Calculated properties

| formula | functional | remark | ΔEf (vs. H2O(g), BH3(g), H2(g)) [eV] |
|---|---|---|---|
| OBO on the (10-15) surface of ruthenium | rev-vdW-DF2 | this method missed its lab check | -3.67 |